DFT results

We ran HSE06 on lithium at the aluminum position complexed with sulfur at the nitrogen position in wurtzite AlN in P6_3mc (charge +1, spin 1, about Cs symmetry, nucleus: Li with 4 N at 1.87 to 2.34 Å, 1 S at 2.27 Å and 1 Al at 2.55 Å, part of the defect, 2.1 Å from the atom with the most spin) and found that its smallest-magnitude principal value of the ⁷Li hyperfine tensor is 6.67 MHz, its ⁷Li A-tensor eigenvalue with the second-largest absolute value is 9.37 MHz and its ⁷Li A-tensor eigenvalue with the largest absolute value is 14.1 MHz.